First-principles data

We ran GGA-PBE on YScTa2O8 in P2, monoclinic (-0.8% axial strain in the [010] direction) and found that its theoretical minimum direct energy gap is 4.272 eV. We ran PET-OMAD-S (machine-learned potential) on niobium oxyphosphate in P4/nmm, tetragonal (+2.25% [001]/[100] shear strain) and found that its total energy per atom referenced to zero strain is 0.752 meV atom⁻¹ and its tangential stress is 0.853 GPa. We ran revPBE on ScSbSe2Te in R3m, rhombohedral and found that its theoretical band gap is 0.3 eV. When tantalum diboride in P63/mmc, hexagonal is calculated with PW91, the D(E) averaged from about 0.4 eV below to about 0.4 eV above E_F is 0.098 states/eV per atom. When Ni3GaSn in R-3m, rhombohedral is calculated with GGA-PBE, the enthalpy of formation is -0.3 eV atom⁻¹. We ran TPSS on NaSH in R3m (remark: doubtful: it includes the strain energy of another functional's geometry) and found that its enthalpy of formation is -0.7 eV atom⁻¹. Experimentally, NaSH (R-3m) has a formation enthalpy of -56.5 kcal/mol, or -0.817 eV/atom (298 K). When Ga2BAl3N6 in P31m, trigonal (+1% (0001) biaxial strain) is calculated with GGA-PBEsol, the volume is 10 Å^3/atom. When ordered Zr0.5Ti0.5H in Pm, monoclinic (-0.75% (001) biaxial strain) is calculated with GGA-PBEsol, the D(E) averaged from about 0.4 eV below to about 0.4 eV above E_F is 0.632 states/eV per atom. When NaCuH2O2 in C2, monoclinic is calculated with DFT-LDA, the theoretical band gap is 0.0 eV. We ran DFT-LDA on MnAu4 in I4/m, tetragonal (remark: doubtful: it relaxed to a cell whose proportions differ from the given one's by over 8%) and found that its magnetization M is 0.8 Bohr magnetons per atom. Measurements on it find a saturation moment per atom of 0.83 μB (Ni4Mo type, extrapolated to 0 K). We ran r²SCAN on TiGeO4 in Cmmm and found that its enthalpy of formation is -2.6 eV atom⁻¹. When Ba2CaTi3O9 in Cmmm, orthorhombic (+1.2% [001]/[100] shear strain) is calculated with r²SCAN (remark: doubtful), the directionally averaged hole effective mass (harmonic mean) is 1.189 mₑ.